Calculated properties

K5CuSb2 (space group R-3m), +1.2% biaxial strain in the (0001) plane
functional: vdW-DF-cx
electron effective mass m*: 0.20 m_0

YAlO3 (space group R32)
functional: DFT (PBE)
electron effective mass m*: 0.51 m_0

MgCd$_{2}$Zn$_{3}$O$_{6}$ (space group #8), +3.6% (100) biaxial strain, out-of-plane dimension fixed
functional: r2SCAN meta-GGA
electron effective mass m*: 0.17 m_0

ScInYGaN$_{4}$ (space group #10), +1.6% strain along the [100] axis, no transverse cell relaxation
functional: GLLB-SC
electron effective mass m*: 0.12 m_0

ordered SnS$_{0.25}$Se$_{1.75}$ (space group #5)
functional: TPSS
electron effective mass m*: 0.27 m_0

GeSi4C5 (space group I-4m2), +2.4% uniaxial strain along [110], other dimensions held
functional: DFT-LDA
remark: doubtful
electron effective mass m*: 0.29 m_0

InGa$_{2}$P$_{3}$ (space group #146), constrained to the InGa$_{2}$As$_{3}$ lattice
functional: DFT (PBEsol)
electron effective mass m*: 0.04 m_0

ordered Hf$_{0.5}$Zr$_{0.25}$Ti$_{0.25}$S$_{2}$, free-standing 2D crystal
functional: rVV10
electron effective mass m*: 0.56 m_0

vacancy-ordered double perovskite rubidium hexachlorotellurate(IV) (space group #225), biaxially strained by -3.6% in the (001) plane
functional: DFT (PBE)
electron effective mass m*: 0.63 m_0

Ga3AlN4 (space group Pm), +1.2% uniaxial strain along [010]
functional: vdW-DF-C09
electron effective mass m*: 0.21 m_0

ordered Cu$_{3}$Ta$_{0.5}$Nb$_{0.5}$Te$_{4}$ (space group #111)
functional: DFT (PBEsol)
remark: doubtful
electron effective mass m*: 0.96 m_0

HfSi$_{3}$O$_{8}$ (space group #5), constrained to the GeSi$_{3}$O$_{8}$ lattice
functional: optB88-vdW
electron effective mass m*: 0.53 m_0

ordered BaZr$_{0.5}$Ti$_{0.5}$O$_{3}$ (space group #123), applied [001]–[110] shear of +4.5%
functional: DFT (PBE)
electron effective mass m*: 0.61 m_0

Cs$_{3}$As$_{5}$O$_{9}$ (space group #157)
functional: DFT (PBEsol)
electron effective mass m*: 0.59 m_0

rock-salt silver monochloride, at 2 GPa
functional: DFT (PBEsol)
electron effective mass m*: 0.25 m_0
experimental value: AgCl (Fm-3m) at ambient pressure: electron mass = 0.43 m_e (polaron)

TiSiO4 (space group I41md), -0.75% biaxial strain in the (100) plane
functional: GLLB-SC
remark: doubtful
electron effective mass m*: 2.87 m_0

ordered In$_{0.5}$Al$_{0.5}$P$_{0.25}$As$_{0.75}$ (space group #6)
functional: r2SCAN meta-GGA
electron effective mass m*: 0.21 m_0

H$_{4}$MnO$_{2}$BrCl (space group #8)
functional: PBE+U
electron effective mass m*: 0.39 m_0

yttrium orthotantalate (YTaO$_{4}$) (space group #115)
functional: DFT (PBEsol)
remark: doubtful
electron effective mass m*: 0.65 m_0

GaYN2 (space group Cm)
functional: DFT (PBEsol)
electron effective mass m*: 0.28 m_0

WS2 (space group P63/mmc), +1.5% shear strain between [11-20] and [0001]
functional: PBE+D3(BJ)
remark: doubtful
electron effective mass m*: 0.50 m_0

KCu$_{2}$VSe$_{4}$ (space group #40), -3% (100) biaxial strain, out-of-plane dimension fixed
functional: DFT (PBEsol)
remark: doubtful
electron effective mass m*: 2.39 m_0

SrSc$_{2}$SnO$_{6}$ (space group #155)
functional: DFT (PBE)
electron effective mass m*: 0.41 m_0

NaCu$_{7}$O$_{4}$ (space group #12)
functional: PBE+D3(BJ)
electron effective mass m*: 1.45 m_0

spinel MgRh2O4 (space group Fd-3m), +1% biaxial strain in the (111) plane
functional: DFT (PBEsol)
electron effective mass m*: 0.70 m_0

strontium zirconium trioxide (SrZrO$_{3}$) (space group #160)
functional: LAK
electron effective mass m*: 0.70 m_0

Tl3NbS2Se2 (space group Fmm2)
functional: DFT (PBEsol)
electron effective mass m*: 0.71 m_0

AlZnInO4 (space group R3m)
functional: DFT (PBEsol)
electron effective mass m*: 0.26 m_0

Rb2NiF6 (space group Fm-3m)
functional: r2SCAN meta-GGA
electron effective mass m*: 3.40 m_0

ordered Sn$_{0.2}$Si$_{0.8}$C (space group #156), biaxially strained by +0.75% in the (0001) plane
functional: r2SCAN meta-GGA
electron effective mass m*: 0.33 m_0

CsTlCl3 (space group Fm-3m), -2% uniaxial strain along [111]
functional: r2SCAN meta-GGA
electron effective mass m*: 0.31 m_0

MgZn2O3 (space group Cmc21)
functional: DFT-LDA
electron effective mass m*: 0.23 m_0